Calculated properties

PBE+D3(BJ) predicts that TiVS4 [P-3m1] (-2.4% biaxial strain in the (0001) plane, other dimensions held) (remark: doubtful) has a ΔE vs. the undeformed cell of 11.08 meV/atom. r²SCAN gives ordered Sc0.5In0.5N [R-3m] an εs of 40.1. HSE06@PBE gives Cd3ZnSe4 [P21] (+1.5% uniaxial strain along [001], other dimensions held) a calculated band gap of 1.52 eV. PBEsol predicts that PdNi2 [C2/c] (+1.6% biaxial strain parallel to (010), zero out-of-plane strain) has a net magnetization of 0.59 Bohr magnetons per atom. SCAN gives NbSiC2 [P3m1] a density of states N(E) averaged over approximately EF ± 0.2 eV of 0.204 states/eV per atom. PBEsol gives a freestanding sheet of aluminium arsenide (AlAs) a valence band maximum below the vacuum level of 5.37 eV. MACE-MPA-0 (machine-learned potential) gives Ba4Hf3ZrO10S2 [P4mm] (+1% biaxial strain in the (001) plane) an atomic volume of 17.0 Å3/atom. PBEsol gives HfNiSi4 [P2/c] a formation enthalpy of -0.33 eV/atom. rSCAN gives a sheet of ZnH2O2 a valence band maximum below the vacuum level of 4.09 eV. PET-OMat-S (machine-learned potential) gives Mn2SSe [C2/m] (-0.8% uniaxial strain along [001]) an atomic volume of 17.4 Å3/atom. HSE06@PBE predicts that GeSi5 [Pmma] (-0.8% [010] uniaxial strain) (remark: doubtful: the k-points may have missed a band edge, or a crossing of bands) has a calculated band gap of 1.11 eV. rigid-ion Morse (force field) predicts that MgZnSi4O10 [Amm2] (on the lattice of MgZnGe4O10) has a Hill-averaged shear modulus GH of 57.86 GPa, an isotropic Young's modulus in the Voigt–Reuss–Hill (VRH) scheme of 147.3 GPa, a polycrystalline Poisson's ratio ν (Hill average) of 0.273, a polycrystalline P-wave velocity of 7.266 km s⁻¹, a S-wave velocity of the polycrystalline material of 4.059 km s⁻¹ and an elastic Debye temperature θD of 610.5 K.